First-principles data

rev-vdW-DF2 predicts that the band of the umbrella of CH3 bonded to Si (2 modes per cell) at the reacting site after the step SiMe3(NMe2) → SiMe3* + NMe2* on clean MgO(100) (1.4 nm² cell) (remark: not checked against measurements; the product may have lower forms) has an infrared intensity (per cell, field normal to the surface) of 12 km/mol. PBEsol gives Sr₅Ti₄O₁₃ in the Ruddlesden-Popper structure with lanthanum on strontium sites and scandium on titanium sites (2 La and 2 Sc in 2 formula units) (lowest arrangement found, stress-free, space group P-1, the ideal Ruddlesden-Popper cell's axes a ≤ b) (remark: the same calculation in r2SCAN+rVV10 missed its lab check) a soft-mode frequency along a of 59 cm-1, a soft-mode frequency along b of 120 cm-1, a soft-mode frequency along c of 185 cm-1, a soft-mode share of the ionic permittivity along a of 0.19, a soft-mode share of the ionic permittivity along b of 0.28 and a soft-mode share of the ionic permittivity along c of 0.14. r2SCAN+rVV10 predicts that the band of the antisymmetric Si-C stretch of CH3 bonded to Si (mixed with the skeletal bend at Si bonded to two C and two O; rock of CH3 bonded to Si; one mode per cell) at the reacting site after the step O-H* + SiMe3(OEt) → O-SiMe2(OEt)* + CH4 on a-SiO₂ with 4.1 surface OH sites per nm² (1.5 nm² cell) (remark: such values missed their lab check in r2SCAN+rVV10; one small patch, and a learned potential made the glass; the product may have lower forms) has a harmonic wavenumber of 823 cm-1 and a harmonic wavenumber with D in place of H of 739 cm-1. r2SCAN gives the 16 O atoms (those within 4 Å of the defect) at an O vacancy holding one H (charge -1; as H on metal; the missing O was bonded to 1 In and 3 Zn; nearest metals In at 1.5 Å, Zn at 1.8 Å, Zn at 1.9 Å, Zn at 2.2 Å and In at 3.3 Å) in amorphous In-Zn mixed oxide with a molar In-to-Zn ratio of 1:3 (remark: not checked against measurements; a learned potential made the glass; it may ionize in a larger cell; metals trap two of the electrons, and in HSE06 such forms are almost never as stable as charge +1; without the cell's charged background, about 0.2 eV higher per unit of positive charge) a mean initial-state O 1s binding-energy shift (relative to the same atoms without the defect) of -0.08 eV. HSE06 predicts that Sn on Hf's site next to Sn on Hf's site in monoclinic HfO2 [P21/c] (charge -1, spin 1/2, about C1 symmetry, nucleus: O with 2 Hf at 2.01 to 2.10 Å and 1 Sn at 2.06 Å, 2.06 Å from the atom with the most spin) (remark: this charge is never the stable one) has a net p spin on the atom (in its PAW sphere) of 0.045 electrons. HSE06 gives near-interfacial V_O (H added) in Si₄O₅N₂/Si(001) (0.6 Å into the Si from interface 2) (remark: one site in one model; this method missed its lab check) a transition level above valence band of Si (0/-1) of 1.03 eV. r2SCAN gives the point defect Gd_Al in rhombohedral LaAlO₃ a distance from the Gd atom to its nearest neighbour, O (charge +1) of 2.12 Å, a displacement of the Gd atom from the lattice site (charge +1) of 0.06 Å, a distance from the Gd atom to its nearest neighbour, O (charge 0) of 2.13 Å and a displacement of the Gd atom from the lattice site (charge 0) of 0.00 Å. r2SCAN on HSE06 geometries gives Ga on Si's site next to Ga on Si's site in zinc-blende SiGe [F-43m] (an ordered alloy, charge -1, spin 1/2, about C2v symmetry, nucleus: Ge with 2 Si at 2.37 Å and 2 Ga at 2.44 Å, with the most spin) (remark: the cell is far too small for this state; the isotropic part lacks core polarization) an isotropic ⁷³Ge hyperfine coupling a of 1.31 MHz and an axial ⁷³Ge hyperfine coupling b (A∥ = a + 2b) of -5.77 MHz.